Computed values

Formula & System & Functional & Atomic charge of Ru in the first reactant from Hirshfeld population analysis [e] & Reacting Cl-H bond distance in reactant 2 [angstrom] & Mayer bond order of the reacting Cl-H bond in the second reactant & net atomic charge of Cl in the second reactant from Hirshfeld analysis [e] \\
\hline
the gas-phase oxidative addition Ru(cod)(CO)2 + HCl → RuH(cod)Cl(CO)2 & cod: 1,5-cyclooctadiene & ωB97X-D3(BJ) & 0.24 & 1.28 & 0.99 & -0.13 \\